First-principles data

crystal  symmetry  system  method  remark  result
a-In–Ga–Zn–O with cation ratio In:Ga:Zn = 3:1:1  -  Ga atom (bonded to 4 O; 3.45 Å from the defect) at interstitial H (charge -1; as H on metal; nearest metals Zn at 1.7 Å, In at 1.9 Å, Zn at 2.5 Å, Ga at 3.0 Å and In at 3.1 Å)  LAK on r²SCAN geometries  such values missed their lab check; a learned potential made the glass; usually not the lowest form at this charge  quadrupole coupling C_Q of ⁷¹Ga 16.0 MHz
gas-phase abstraction Ir(EtCp)(chd) + CH3 → Ir(cyclo[C(CH2CH2)CHCHCHCH])(chd) + CH4  -  chd: 1,3-cyclohexadiene  ωB97X-D3(BJ)  -  activation entropy at 298 K and 1 bar (from separated reactants, doublet path) -140.8 J/(mol K); zero-point contribution to the activation enthalpy (from separated reactants, doublet path) -3.0 kJ/mol
amorphous SiO2  -  one triplet O2 molecule, at one cell's bottleneck, in a ring of 7 Si and 7 O atoms, centred 2.1 Å from the nearest atom of the undisturbed glass, closest contact O to O 2.59 Å  transition-state theory on r²SCAN+rVV10  not checked against measurements; a learned potential made the glass; the search can miss sites where the gas takes an electron or reacts; uncertain by an order of magnitude or more  log10 of the permeability in mol/(m s Pa) (that cell's, dilute gas, 25 °C) -23.6; log10 of the permeability in mol/(m s Pa) (that cell's, dilute gas, 200 °C) -20.5; log10 of the permeability in mol/(m s Pa) (that cell's, dilute gas, 400 °C) -18.9; log10 of the permeability in mol/(m s Pa) (that cell's, dilute gas, 900 °C) -17.1
reaction Al(CH3)(Cp)* → Al(Cp)* + CH3* on Al-terminated Al3Ti(110)  -  -  harmonic transition-state theory on optB88-vdW//rev-vdW-DF2  the same calculation in rev-vdW-DF2 missed its lab check on barriers  log10 of the forward rate constant in s⁻¹ (200 °C) 11.6; log10 of the forward rate constant in s⁻¹ (300 °C) 11.8; log10 of the forward rate constant in s⁻¹ (400 °C) 11.9; log10 of the backward rate constant in s⁻¹ (300 °C, per site at unit coverages) 11.2
isolated I⁰–Pt⁰ atom pair  -  lowest-energy electronic solution found  scalar-relativistic r²SCAN  -  highest occupied orbital energy (0.4 Å apart) -3.85 eV; highest occupied orbital energy (0.45 Å apart) -2.82 eV; highest occupied orbital energy (0.5 Å apart) -2.59 eV; highest occupied orbital energy (0.6 Å apart) -3.26 eV; highest occupied orbital energy (0.7 Å apart) -3.09 eV; highest occupied orbital energy (0.8 Å apart) -1.25 eV
gaseous InH3(OH2)  -  name: aquatrihydridoindium  ωB97X-D3(BJ)  -  zero-point energy 1.154 eV; lowest harmonic wavenumber 115 cm-1; highest harmonic wavenumber 3925 cm-1
the gas-phase dissociative electron attachment e⁻ + HfH(vinyl)3 → HfH(vinyl)2⁻ (rearranged) + C2H3  -  -  ωB97M-V//ωB97X-D3(BJ)  not checked against measurements  thermochemical threshold energy at 0 K 3.17 eV
layered hexagonal AlN co-doped with 12.5 cat% Mg and 12.5 cat% Hf, held flat  -  stress-free, Al<sub>36</sub>Mg<sub>6</sub>Hf<sub>6</sub>N<sub>48</sub> SQS supercell, one configuration  r²SCAN+rVV10  not checked against measurements  energy relative to the wurtzite phase 110.6 meV per formula unit
intermetallic HfAl  Cmcm  0.2 at% Hf above stoichiometry  PBEsol + dilute-defect thermodynamics  the same calculation in r2SCAN missed its lab check on diffusion in compounds; a lower path may exist  effective activation energy at 300 °C of diffusion by the Al antisite-vacancy pair, formation plus migration (along c) 7.31 eV; effective activation energy at 300 °C of diffusion by the divacancy, formation plus migration (along c) 5.37 eV
amorphous InGaZnO4  -  Ga atom (bonded to 4 O; 2.85 Å from the defect) at interstitial H (charge +1; as a hydroxyl; nearest metals Ga at 2.3 Å, In at 2.7 Å, In at 2.8 Å, Ga at 2.8 Å and In at 3.0 Å)  HSE06 on r²SCAN geometries  such values missed their lab check; a learned potential made the glass  quadrupole coupling C_Q of ⁷¹Ga -20.4 MHz
zincblende Zn<sub>0.67</sub>Mg<sub>0.33</sub>O with 12.5% Ga and 6.25% charge-compensating vacancies on the cation sublattice  -  stress-free, Zn<sub>23</sub>Mg<sub>16</sub>Ga<sub>6</sub>O<sub>48</sub> SQS supercell, one configuration  r²SCAN+rVV10  -  effective coordination number of O 3.7; mean bond length of O 1.943 Å
a-Si<sub>3</sub>N<sub>4</sub> with 4.3 NH<sub>2</sub>/nm² and 4.3 NH/nm²  -  tetrakis(dimethylamido)titanium adsorbed, 1.16 nm² supercell  transition-state theory on optB88-vdW//r²SCAN+rVV10  not checked against measurements; one patch of a glass that a learned potential made; the slab has a lower form  Arrhenius activation energy of molecular desorption (250 °C) 1.03 eV; log10 of the rate constant of molecular desorption in s⁻¹ (150 °C) 6.1; log10 of the rate constant of molecular desorption in s⁻¹ (250 °C) 8.5; log10 of the rate constant of molecular desorption in s⁻¹ (350 °C) 10.1; log10 of the rate constant of molecular desorption in s⁻¹ (450 °C) 11.2
a-TiO<sub>2</sub> (4.1 OH/nm²)  -  tetrakis(dimethylamido)hafnium adsorbed on a full inhibitor layer of aniline (bound by aniline + OH* → C6H6N* + H2O; 2.7 per nm²), less one molecule per cell,, 1.46 nm² supercell  r²SCAN+rVV10  one patch of a glass that a learned potential made  shortest distance from the molecule's N to an inhibitor's H 2.38 Å; shortest distance from the molecule's N to the surface's Ti 2.11 Å; shortest distance from the molecule's Hf to the surface's O 2.15 Å; height of the precursor's Hf above the undisturbed layer's top heavy atom -1.7 Å; net Bader charge of the adsorbed molecule 0.24 e
ScNi2Si2  I4/mmm  (100) top surface, current along [010], single crystal with fully diffuse surfaces  r²SCAN + a Boltzmann size-effect model  not checked against measurements; its bulk resistivity comes from a calculation that missed its lab check  square-wire resistivity at 295 K (5 nm wide) 47.6 μΩ cm; square-wire resistivity at 295 K (10 nm wide) 33.7 μΩ cm; square-wire resistivity at 295 K (20 nm wide) 26.9 μΩ cm
N<sub>2</sub> bound to the (001) face of β-Mo<sub>2</sub>N terminated by both molybdenum and nitrogen  -  -  optB88-vdW//rev-vdW-DF2  the same calculation in rev-vdW-DF2 missed its lab check  adsorption energy (negative if bound) -1.38 eV; formation energy (against NH3(g) and H2(g)) 0.17 eV
wurtzite AlN alloyed with Be and Sn at 16.7% and 16.7% of the cation sites, respectively  -  stress-free, Al<sub>32</sub>Be<sub>8</sub>Sn<sub>8</sub>N<sub>48</sub> SQS supercell, one configuration  HSE06 hybrid DFT  not checked against measurements  lattice constant a 3.127 Å; lattice constant c 5.014 Å
GaN (space group P63mc) with 1.39% Be occupancy of the Ga sites (6.1×10²⁰ Be atoms per cm³)  -  periodic charge-neutral doping, pristine r2SCAN lattice constants, SOC not included  r2SCAN meta-GGA  the same calculation in HSE06 missed its lab check  calculated change in the band gap (undoped host with as many holes in jellium) 0.015 eV; rise of the absorption edge (undoped host with as many holes in jellium) 0.186 eV; optical effective mass (undoped host with as many holes in jellium) 1.48 m_e; unscreened plasma energy (undoped host with as many holes in jellium) 0.754 eV
excess Cu atom in non-crystalline GeS<sub>2</sub>  -  q = +1, mean over supercells  DD-PBE0 on r²SCAN geometries  not checked against measurements; a learned potential made the glass; the guest binds to a flaw of the glass in some cells  barrier to migrate 10 Å from its lowest site 0.74 eV
aqueous cleavage of the B-O bond of [B(OH)F2-OSiH3]⁻ (a cluster model of borosilicate glass) by H3PO4  -  explicit solvation by 3 further H2O, 1 mol dm⁻³ etchant, direct mechanism involving no adduct, as an alternative to the lowest route found  ωB97M-V/SMD//B3LYP-D4  this method missed its lab check  Gibbs energy barrier at 25 °C (largest rise from the reactants or any minimum reached first) 81.4 kJ/mol
4H-SiC  P63mc  interstitial H next to interstitial O, 4H polytype, charge +1, Cs symmetry, local vibrational mode: the highest of 7, mainly a stretch of C-H  r2SCAN meta-GGA  -  isotope shift of the harmonic wavenumber (D in place of the defect's H) -814.2 cm-1; harmonic H/D wavenumber ratio (D in place of the defect's H) 1.366; isotope shift of the harmonic wavenumber (¹³C in place of ¹²C at a C 1.09 Å from the defect's H) -8.0 cm-1
reaction CoCp(CO)2* + H* → Co(CO)2* + CpH* on Al/Co-terminated CoAl(110)  -  -  RPBE//rev-vdW-DF2  this method puts whole depositions too far uphill; the program warned about an electronic state  reaction energy (each species adsorbed separately) 0.22 eV
w-Al<sub>0.67</sub>Sc<sub>0.33</sub>N:Lu with Lu at 2.08% of cation sites  -  stress-free, Al<sub>31</sub>Sc<sub>16</sub>LuN<sub>48</sub> SQS supercell, one configuration  r²SCAN+rVV10  the same calculation in HSE06 missed its lab check  calculated band gap (counting any defect levels) 3.74 eV
gas-phase dissociative electron attachment e⁻ + SiH2(NHtBu) → SiH(NHtBu)⁻ + H  -  -  r²SCAN-D4//ωB97X-D3(BJ)  not checked against measurements  thermochemical threshold energy at 0 K 2.14 eV
the reaction C2H6* → 2 CH3* on Si-terminated C49-TiSi2(021) (axes a < c < b)  -  -  r²SCAN+rVV10//rev-vdW-DF2  the same calculation in rev-vdW-DF2 missed its lab check  activation barrier from the adsorbed reactant 2.14 eV; energy of the transition state relative to the gas-phase reactant 1.93 eV